Computed values

## Al<sub>3</sub>N<sub>2</sub>As (Cmc2<sub>1</sub>)
MACE-MPA-0 (machine-learned potential) results
Debye temperature from elastic wave velocities: 550.1 K

## Cu<sub>2</sub>CdSiS<sub>2</sub>Te<sub>2</sub> (Fmm2)
DFT-r2SCAN results
lattice parameter a: 8.194 Å
cell length b: 8.267 Å
c lattice constant: 11.00 Å

## ZrMo<sub>3</sub>S<sub>7</sub>Cl (P1), near configuration
optB88-vdW results
density of states within about 0.4 eV of the Fermi energy: 0.193 states/eV per atom

## Co2Pt (I4/mmm), (110) surface, 9.3 Å film
BEEF-vdW results
density of states within about 0.2 eV of the Fermi energy: 1.063 states/eV per atom
spin polarization near E<sub>F</sub>: -70.24 %
maximum spin magnetic moment on a single atom: 1.906 Bohr magnetons

## TaAl<sub>7</sub> (Fm-3m), neutral Al antisite on the Ta site, Al-rich limit, 64-atom supercell
WC results
remark: doubtful: it includes the strain energy of another functional's geometry
defect formation enthalpy ΔH<sub>f</sub>: -0.44 eV

## Nb3IrPt2 (P4/mmm), (110) surface, 6.0 Å film
HISS results
theoretical band-gap energy: 0.00 eV

## Sc<sub>2</sub>Pd<sub>5</sub>Al (Pbam), neutral interstitial N atom, 32-atom host supercell, chemical potentials taken from the elemental phases
DFT-HSE06 results
remark: doubtful: it includes the strain energy of another functional's geometry
defect formation enthalpy ΔH<sub>f</sub>: 0.23 eV

## Y<sub>4</sub>Zn<sub>3</sub>Sn (R-3m)
DFT-r2SCAN results
volume: 23.7 Å3/atom